Task: estimate the MACE-MPA-0 (machine-learned potential) result for Au2Ca (Imma, no. 74).
Answer: formation energy from the elements -0.72 eV/atom

Q: What does r2SCAN give for InSiTi (Cmcm, no. 63)?
A: The total EPC strength λ is 0.442 and the mean free path of electrons at room temperature is 7.684 nm.